| formula | space group | system | method | remark | result |
|---|---|---|---|---|---|
| Pd2AlSn | P2_1/c, monoclinic | - | vdW-DF3-opt1 | - | density of states N(E) averaged over approximately EF ± 0.4 eV 0.291 states/eV per atom |
| AuCuFe2O4 | P-6m2, hexagonal | biaxially strained by +2.4% in the (0001) plane | DFT-LDA | - | net magnetic moment μ 1.00 Bohr magnetons per atom |
| Zr2WSi2 | P4/mbm, tetragonal | - | r2SCAN meta-GGA | - | density of states N(E) averaged over approximately EF ± 0.2 eV 0.303 states/eV per atom |
| NbRu2Co | Pmm2, orthorhombic | - | SOGGA | - | calculated bandgap energy 0.00 eV |
| Ni2CuIn2 | P-3m1, trigonal | biaxially strained by -1.5% in the (0001) plane | DFT (PBEsol) | - | average volume per atom 15.2 Å³ per atom |
| RuFeCoGa | F-43m | - | r2SCAN meta-GGA | - | net magnetic moment μ 1.19 Bohr magnetons per atom |
| CuCl2 | - | 2D slab, uniaxial ΔL/L0 = -1.2% along the in-plane direction orthogonal to a shortest lattice vector | DFT (PBEsol) | doubtful: a missing or small moment may come from starting with too little spin, or none | density of states N(E) averaged over approximately EF ± 0.2 eV 1.071 states/eV per atom |
| Cr3Au5 | Cmmm | - | GAM | not the ground state | density of states N(E) averaged over approximately EF ± 0.2 eV 0.452 states/eV per atom; DOS spin polarization near EF 14.60 %; maximum site-projected spin moment 3.809 μ_B |